The initial uptake of tricarbonyl(trimethylenemethane)ruthenium after the inhibitor acetylacetone (enol) (100 Pa; a layer with a one-molecule gap in each cell wherever it stays) on bare Ru(0001) as against amorphous SiO2 with 4.1 × 10¹⁴ OH/cm² (precursor at 10 Pa) was studied in transition-state theory on rev-vdW-DF2//r2SCAN+rVV10 (no better than guessing on published processes) (remark: this method missed its lab check on sticking probabilities; first steps on ideal surfaces, not a film's selectivity; one patch of a glass that a learned potential made; the limits are for a further step that takes 1 s or no time; the reference surface relaxed to a lower form; the slab has a lower form; this approach missed its lab check on selectivity; uptake on Ru(0001) is rough), where its lower limit of log10 of the uptake-rate ratio Ru(0001)/SiO2 at 250 °C equals 6.0, its lower limit of log10 of the uptake-rate ratio Ru(0001)/SiO2 at 350 °C equals 5.2, its upper bound for the uptake rate on Ru(0001) relative to that on SiO2, as log10, at 250 °C equals 8.4 and its upper bound for the uptake rate on Ru(0001) relative to that on SiO2, as log10, at 350 °C equals 9.2.